Computed values

amorphous Al–Nb–O (19 at.% Al, 15 at.% Nb and 66 at.% O) | r²SCAN+rVV10 (remark: a learned potential made the glass; this method failed its lab check; its conductivities tend to be low) | k_AF (T = 300 K) 0.980 W/m-K | heat diffusivity at room temperature 0.423 mm²/s
amorphous GeS (atomic ratio Ge:S = 44:56) | r²SCAN+rVV10 (remark: a learned potential made the glass; this method failed its lab check; its conductivities tend to be low) | k_AF (T = 300 K) 0.244 W/m-K | heat diffusivity at room temperature 0.164 mm²/s
amorphous Al–Ti–La–O (23.1 at.% Al, 11 at.% Ti, 3.8 at.% La and 62.2 at.% O) | r²SCAN+rVV10 (remark: a learned potential made the glass; this method failed its lab check; its conductivities tend to be low) | k_AF (T = 300 K) 1.21 W/m-K | heat diffusivity at room temperature 0.486 mm²/s
amorphous Zr30Hf3.3O66.7 | r²SCAN+rVV10 (remark: a learned potential made the glass; this method failed its lab check; its conductivities tend to be low) | k_AF (T = 300 K) 1.04 W/m-K | heat diffusivity at room temperature 0.406 mm²/s
amorphous Hf–Ta–Si–O (21.3 at.% Hf, 6.8 at.% Ta, 4.2 at.% Si and 67.8 at.% O) | r²SCAN+rVV10 (remark: a learned potential made the glass; this method failed its lab check; its conductivities tend to be low) | k_AF (T = 300 K) 0.711 W/m-K | heat diffusivity at room temperature 0.304 mm²/s
amorphous N55Si45 at 3.016 g/cm³ | r²SCAN+rVV10 (remark: a learned potential made the glass; this method failed its lab check; its conductivities tend to be low) | k_AF (T = 300 K) 1.44 W/m-K | heat diffusivity at room temperature 0.690 mm²/s
amorphous Sn15Ge12Se73 | r²SCAN+rVV10 (remark: a learned potential made the glass; this method failed its lab check; its conductivities tend to be low) | k_AF (T = 300 K) 0.139 W/m-K | heat diffusivity at room temperature 0.108 mm²/s
amorphous Ge50Si50 oxide | r²SCAN+rVV10 (remark: a learned potential made the glass; this method failed its lab check; its conductivities tend to be low) | k_AF (T = 300 K) 0.662 W/m-K | heat diffusivity at room temperature 0.386 mm²/s